Calculated properties

At the ωB97M-V/C-PCM//B3LYP-D4 level, the aqueous cleavage of the Si-H bond of Si(SiH3)(CH3)(OH)-H (a cluster model of silicon with carbon) by HF (3 further explicit waters, etchant at 1 mol/L, associative path) (remark: this method missed its lab check) shows a Gibbs energy barrier at 25 °C (largest rise from the reactants or any minimum reached first) of 77.3 kJ/mol and a log10 of the Eyring rate per bond in s⁻¹ (25 °C, 1 mol/L of etchant) of -0.7.

At the r²SCAN-D4/SMD//B3LYP-D4 level, the aqueous cleavage of the Si-O bond of C6H18O3Si3 (SMILES C[Si]1(C)O[Si](C)(C)[O:2][Si:1](C)(C)O1, between its mapped atoms) by acid hydrolysis with H3O⁺ (3 further explicit waters, etchant at 1 mol/L, associative path) (remark: this method missed its lab check; probably too high, as the hydronium must stay beside the bond) shows a Gibbs energy barrier at 25 °C (largest rise from the reactants or any minimum reached first) of 96.4 kJ/mol and a log10 of the Eyring rate per bond in s⁻¹ (25 °C, 1 mol/L of etchant) of -4.1.